Calculated properties

crystal; symmetry; theory; result
PtVTiS6; Cm; BEEF-vdW; maximum spin magnetic moment on a single atom 1.042 μB
AlPt2Si; P2_1/m; LDA; near-Fermi-level density of states (DOS, window half-width ≈ 0.2 eV) 0.227 states/eV per atom